[r²SCAN] Au3Pd12Ti [P4/mmm, No. 123]: elastic modulus c11 = 214 GPa, elastic modulus c12 = 166 GPa, elastic modulus c13 = 159 GPa, elastic modulus c33 = 219 GPa, elastic modulus c44 = 74.3 GPa, elastic modulus c66 = 83.4 GPa
[r2SCAN+U+rVV10] bismuth manganese oxynitrate (Bi3Mn4O12(NO3)) [P312, No. 149]: elastic modulus c11 = 227 GPa, elastic modulus c12 = 85.5 GPa, elastic modulus c13 = 53.9 GPa, elastic modulus c33 = 118 GPa, elastic modulus c44 = 21.3 GPa, elastic modulus c15 = 8.4 GPa
[r²SCAN] RbTaP2O8 [C2/m, No. 12]: elastic modulus c46 = -16.1 GPa
[r2SCAN+rVV10] C9H9NO4 [P-1, No. 2]: elastic modulus c24 = -1.3 GPa, elastic modulus c25 = -2.6 GPa, elastic modulus c26 = 4.7 GPa, elastic modulus c34 = -2.1 GPa, elastic modulus c35 = 1.9 GPa, elastic modulus c36 = -0.8 GPa
[r²SCAN] TiNi4Ga [C2/m]: elastic modulus c11 = 281 GPa, elastic modulus c12 = 179 GPa, elastic modulus c13 = 118 GPa, elastic modulus c22 = 242 GPa, elastic modulus c23 = 166 GPa, elastic modulus c33 = 294 GPa
[r²SCAN] Ni2MgLaGe2 [P-3m1, No. 164]: elastic modulus c11 = 196 GPa, elastic modulus c12 = 66.2 GPa, elastic modulus c13 = 59.0 GPa, elastic modulus c33 = 162 GPa, elastic modulus c44 = 54.3 GPa, elastic modulus c14 = 25.0 GPa
[r2SCAN+rVV10] Bi2SrO4 [C2/m, No. 12]: elastic modulus c46 = 1.3 GPa
[r²SCAN] UCrSe3 [Pnma, No. 62]: elastic modulus c44 = 24.2 GPa, elastic modulus c55 = 40.0 GPa, elastic modulus c66 = 46.0 GPa
[r²SCAN] Ag5Ge [Cmmm]: elastic modulus c11 = 115 GPa, elastic modulus c12 = 92.1 GPa, elastic modulus c13 = 85.4 GPa, elastic modulus c22 = 111 GPa, elastic modulus c23 = 96.2 GPa, elastic modulus c33 = 115 GPa
[r²SCAN] Ni5ScP [P4/mmm, No. 123]: elastic modulus c11 = 267 GPa, elastic modulus c12 = 157 GPa, elastic modulus c13 = 122 GPa, elastic modulus c33 = 282 GPa, elastic modulus c44 = 74.3 GPa, elastic modulus c66 = 98.4 GPa
[r²SCAN] Cu3ZrSi2 [C2/m, No. 12]: elastic modulus c46 = 8.3 GPa
[r²SCAN] Mn2Ti [P63/mmc, No. 194]: elastic modulus c11 = 215 GPa, elastic modulus c12 = 19.4 GPa, elastic modulus c13 = 23.9 GPa, elastic modulus c33 = 222 GPa, elastic modulus c44 = 86.7 GPa
[r²SCAN] rubidium silicide (RbSi) [P-43n, No. 218]: elastic modulus c11 = 28.6 GPa, elastic modulus c12 = 9.1 GPa, elastic modulus c44 = 6.6 GPa
[r2SCAN+U] kröhnkite-type Na2Fe(SO4)2·2H2O: elastic modulus c46 = -1.9 GPa
[r²SCAN] Nb5Sr4BaO15 [P4/mmm, No. 123]: elastic modulus c11 = 370 GPa, elastic modulus c12 = 101 GPa, elastic modulus c13 = 97.9 GPa, elastic modulus c33 = 367 GPa, elastic modulus c44 = 71.0 GPa, elastic modulus c66 = 71.8 GPa
[r²SCAN] Ga2MnSe2S2 [P1, No. 1]: elastic modulus c11 = 58.5 GPa, elastic modulus c12 = 27.6 GPa, elastic modulus c13 = 35.4 GPa, elastic modulus c22 = 59.5 GPa, elastic modulus c23 = 35.4 GPa, elastic modulus c33 = 63.5 GPa
[r²SCAN] PtY2S [Cmcm, No. 63]: elastic modulus c44 = 50.5 GPa, elastic modulus c55 = 75.0 GPa, elastic modulus c66 = 29.8 GPa
[r2SCAN+rVV10] Y4SbAs2Se [P2/m]: elastic modulus c46 = 20.9 GPa
[r²SCAN] Al3Pd2Sr4 [C2/m, No. 12]: elastic modulus c46 = -9.1 GPa
[r²SCAN] Y4Mg3Rh2 [P2/m]: elastic modulus c11 = 75.0 GPa, elastic modulus c12 = 38.6 GPa, elastic modulus c13 = 38.3 GPa, elastic modulus c22 = 80.9 GPa, elastic modulus c23 = 41.9 GPa, elastic modulus c33 = 69.9 GPa
[r²SCAN] InRh2Ge [Pmmn, No. 59]: elastic modulus c44 = 74.5 GPa, elastic modulus c55 = 38.0 GPa, elastic modulus c66 = 79.4 GPa
[r²SCAN] NdTaO4 [P21/c]: elastic modulus c46 = -2.0 GPa
[r2SCAN+rVV10] InO2F4 [C2/m, No. 12]: elastic modulus c11 = 169 GPa, elastic modulus c12 = 56.6 GPa, elastic modulus c13 = 35.6 GPa, elastic modulus c22 = 164 GPa, elastic modulus c23 = 26.3 GPa, elastic modulus c33 = 143 GPa
[r²SCAN] Ag3CoTi8 [P4/mmm, No. 123]: elastic modulus c11 = 225 GPa, elastic modulus c12 = 49.8 GPa, elastic modulus c13 = 106 GPa, elastic modulus c33 = 157 GPa, elastic modulus c44 = 82.4 GPa, elastic modulus c66 = 42.0 GPa